Within DFT-r2SCAN, hexagonal Zr3Ti2Ir3 [P63/mcm] is found to have a mean spins with what they induce (Ti) of 0.32 μB. Within r2SCAN+U, cubic Lu2Mn2O7 [Fd-3m] is found to have a mean spins with what they induce (Mn) of 3 μB. Within DFT-r2SCAN, GdBiF6 [Amm2] is found to have a mean spins with what they induce (Gd) of 7 μB. Within r2SCAN+U, orthorhombic SrFeO3 [C2221] is found to have a mean spins with what they induce (Fe) of 4 μB. Within r2SCAN+rVV10, monoclinic BaRuCl6 [C2/c] is found to have a mean spins with what they induce (Ru) of 2 μB. FeAl2Se4 [I-4] was studied in DFT-r2SCAN, where its mean spins with what they induce (Fe) equals 4 μB. Within r2SCAN+rVV10, tetragonal Tl2MnGeTe4 [I-42m] is found to have a mean spins with what they induce (Mn) of 5 μB. Within r2SCAN+rVV10, tetragonal Rb5CoO2Se [P4/mmm] is found to have a mean spins with what they induce (Co) of 2 μB. Within DFT-r2SCAN, rhombohedral Ba2Pt3RhO12 [R-3m] is found to have a mean spins with what they induce (Pt) of 1 μB and a mean spins with what they induce (Rh) of 1.99 μB. Within DFT-r2SCAN, trigonal YMgCo2Ge2 [P-3m1] is found to have a mean spins with what they induce (Co) of 0.88 μB. monoclinic CuP2O6 [C2/c] was studied in r2SCAN+U, where its mean spins with what they induce (Cu) equals 1 μB. Within r2SCAN+rVV10, monoclinic C6H8CoO4 [C2/c] is found to have a mean spins with what they induce (Co) of 3 μB. triclinic CuRe2(NH3)4O8 [P-1] was studied in r2SCAN+U+rVV10, where its mean spins with what they induce (Cu) equals 1 μB. Within DFT-r2SCAN, tetragonal V3Mn2Ni [P4/mmm] (remark: may be wrong, to judge by measurements) is found to have a mean spins with what they induce (Mn) of 2.44 μB. Within DFT-r2SCAN, tetragonal V2Ni9As [P4/mmm] is found to have a mean spins with what they induce (V) of 0.91 μB. Within DFT-r2SCAN, tetragonal Zr4FePt [P4/mcc] is found to have a mean spins with what they induce (Fe) of 1.59 μB.